First-principles data

Calculations on nitrogen on the oxygen site neighboring silicon on the hafnium site (NO–SiHf) in o-hafnia (Pca2₁) (charge +1, at a 3-fold site of O, C1 symmetry, atom: the defect's N, with 1 O, 1 Si and 1 Hf as neighbours) with r²SCAN yield an on-site force constant (stiffest axis, with all other atoms held) of 29.6 eV/Å², an on-site force constant (middle axis, with all other atoms held) of 15.1 eV/Å² and an on-site force constant (softest axis, with all other atoms held) of 5.32 eV/Å².
With RPBE//r2SCAN+rVV10, we obtain for the etch step (*O)3SiF + HF(g) + NH3(g) → (*O)2SiF2 + *OH + NH3(g) (HF breaking the Si-O back bond, with NH3 as the proton's relay) on a-SiO₂ slab carrying 1.4 free OH per nm² of surface (at the Si atom initially bonded to one F (1.58 Å) and three O (1.62, 1.64, 1.66 Å), 1.66 Å bond cleaved, 1.45 nm² surface cell) (remark: r2SCAN+rVV10 missed its lab check on barriers; a barrierless path may exist; a higher saddle may lie on the way; one patch of a glass that a learned potential made; one site of one small amorphous model; other bonds change too; the saddle covers only a later part of the step; the surface is metastable, as it has a lower form) an overall barrier (largest rise from any state to a later one, desorption included) of 0.25 eV.